Task: estimate the PBEsol result for a neutral Ag interstitial in La2YAg [C2/m] (32-atom cell, from the pure elements).
Answer: ΔEf 0.2 eV

Task: estimate the HSE06+D3(BJ) result for Sᵢ× in TiHf₄S₁₀ [#164] (45-atom supercell, elemental reference states) (remark: doubtful: it includes the strain energy of another functional's geometry).
Answer: ΔEf 1.2 eV

Task: estimate the r2SCAN result for V_I× in EuBrI [#62] (24-atom supercell, elemental reference states) (remark: doubtful: it includes the strain energy of another functional's geometry).
Answer: ΔEf 3.6 eV

Q: What does vdW-DF-C09 give for Sᵢ× in Zn₅HgS₆ [#156] (48-atom supercell, elemental reference states) (remark: doubtful: it includes the strain energy of another functional's geometry)?
A: The ΔEf is 1.4 eV.

Q: What does r2SCAN+D3(BJ) give for a neutral Mg vacancy (site 4 of 5) in Mg12RhIn3 [P4/mmm] (32-atom cell, from the pure elements) (remark: doubtful: it includes the strain energy of another functional's geometry)?
A: The ΔEf is 1.1 eV.

Task: estimate the HSE06 result for Ir_Si× in Ir₂LaGeSi [#107] (25-atom supercell, elemental reference states) (remark: doubtful: it includes the strain energy of another functional's geometry).
Answer: ΔEf 2.2 eV

Task: estimate the r2SCAN result for a neutral Au vacancy (site 2 of 4) in Ba2Au5Ge3 [P-4m2] (30-atom cell, from the pure elements).
Answer: ΔEf 0.6 eV

Task: estimate the r2SCAN result for La_Sc× (next to 12 Al and 4 Sc) in Al₈Sc₃La [#8] (36-atom supercell, elemental reference states).
Answer: ΔEf 0.5 eV

Task: estimate the r2SCAN result for V_Be× (site 1 of 2) in CdBeMg₂S₄ [#160] (64-atom supercell, elemental reference states).
Answer: ΔEf 4.0 eV

Task: estimate the PBEsol result for V_B× in Ru₃TaB [#221] (35-atom supercell, elemental reference states).
Answer: ΔEf -0.1 eV

Task: estimate the PBEsol result for V_Se× in a sheet of SnPd₅Se₂ (32-atom supercell, elemental reference states) (remark: doubtful).
Answer: ΔEf 1.7 eV

Task: estimate the PBEsol result for Ag_Cu× (12-fold site) in Cu₅AgP [#123] (28-atom supercell, elemental reference states).
Answer: ΔEf 0.1 eV

Task: estimate the optB88-vdW result for Y_Sr× in In₄Y₃Sr [#123] (32-atom supercell, elemental reference states) (remark: doubtful: it includes the strain energy of another functional's geometry).
Answer: ΔEf -0.1 eV

Task: estimate the rVV10 result for a neutral Ti-on-Mn antisite in TiMn2S6 [P-3m1] (36-atom cell, from the pure elements).
Answer: ΔEf -2.0 eV

Task: estimate the PBEsol result for Nb_Al× (next to 8 Al and 4 Mo) in Al₁₂Mo₂NbTi [#139] (32-atom supercell, elemental reference states).
Answer: ΔEf 0.6 eV

Task: estimate the HSE06 result for V_La× in Pt₂Ir₃La [#191] (36-atom supercell, elemental reference states) (remark: doubtful: it includes the strain energy of another functional's geometry).
Answer: ΔEf 7.3 eV

Q: What does HSE06 give for a neutral Rh vacancy in RhNiCu2Al4 [Amm2] (32-atom cell, from the pure elements) (remark: doubtful: it includes the strain energy of another functional's geometry)?
A: The ΔEf is 2.4 eV.

Task: estimate the PBEsol result for V_O× in In₂Ba₆O [#14] (36-atom supercell, elemental reference states).
Answer: ΔEf 5.1 eV

Task: estimate the PBEsol result for V_In× (site 3 of 5) in Al₂GaIn₅As₈ [#6] (32-atom supercell, elemental reference states) (remark: doubtful).
Answer: ΔEf 3.3 eV

Task: estimate the SCAN+rVV10 result for a neutral F interstitial in LiSrCrF6 [P312] (27-atom cell, from the pure elements) (remark: doubtful: it includes the strain energy of another functional's geometry).
Answer: ΔEf -0.6 eV

Task: estimate the r2SCAN+D3(BJ) result for a neutral N interstitial in MgRhCu2 [P4/mmm] (32-atom cell, from the pure elements).
Answer: ΔEf 0.5 eV

Task: estimate the HSE06 result for V_Cu× (site 1 of 3) in Cu₅Au₃ [#65] (32-atom host supercell, Cu-rich regime) (remark: doubtful: it includes the strain energy of another functional's geometry).
Answer: ΔEf 0.9 eV

Q: What does PET-OMAD-S (machine-learned potential) give for Se_S× (site 4 of 6) in MoTaS₃Se [#156] (36-atom supercell, elemental reference states) (remark: doubtful: it includes the strain energy of another functional's geometry)?
A: The ΔEf is 0.3 eV.

Q: What does r2SCAN give for S_Sn× in a sheet of SnZrS₄ (36-atom supercell, elemental reference states)?
A: The ΔEf is 3.2 eV.